Computed values

HSE12s run on SiSbTe₃ in R-3, two-dimensional crystal, 2L finished: IP = 5.13 eV